DFT results

m-ZrO₂ (011) slab in vacuum (P21/c, 8 cation layers), clean slab with optimized in-plane lattice vectors, areas as cleaved
functional: r2SCAN+rVV10
remark: not checked against measurements
effective coordination number in cation layer 1 (counted from the surface, mean of both faces): 5.3
effective coordination number in cation layer 2 (counted from the surface, mean of both faces): 6.3
effective coordination number in cation layer 3 (counted from the surface, mean of both faces): 6.8
effective coordination number in cation layer 4 (counted from the surface, mean of both faces): 6.8

vacuum-separated HfO₂ (101) slab containing 8 cation planes and constructed from the non-centrosymmetric orthorhombic structure (space group Pca2_1), top and bottom surfaces each losing 1 O per 36 Å² cell and gaining 2 F per O lost, polar direction c
functional: r2SCAN+rVV10
remark: not checked against measurements; it may have no barrier to the lower form; only metastable
effective coordination number in cation layer 1 (counted from the polarization's positive face): 5.7
effective coordination number in cation layer 2 (counted from the polarization's positive face): 6.4
effective coordination number in cation layer 3 (counted from the polarization's positive face): 6.7
effective coordination number in cation layer 4 (counted from the polarization's positive face): 6.5
effective coordination number in cation layer 5 (counted from the polarization's positive face): 6.4
effective coordination number in cation layer 6 (counted from the polarization's positive face): 6.5